With B2GP-PLYP-D3(BJ)//ωB97X-D3(BJ), we obtain for the gas-phase dissociative electron attachment e⁻ + VCl3(NEt2) → VCl3 + NEt2⁻ (remark: not checked against measurements; spin-contaminated) a thermochemical threshold energy at 0 K of 1.63 eV.

Calculations on Si–Si oxidation by HO2⁻(aq) in silicon modeled as the SiH(SiH3)2-SiH3 cluster (reactants plus 6 explicit H2O, etchant conc. 1 M, multistep oxidative route) with ωB97M-V/C-PCM//B3LYP-D4 (remark: this method missed its lab check) yield a Gibbs energy barrier at 25 °C (largest rise from the reactants or any minimum reached first) of 55.7 kJ/mol and a log10 of the Eyring rate per bond in s⁻¹ (25 °C, 1 mol/L of etchant) of 3.0.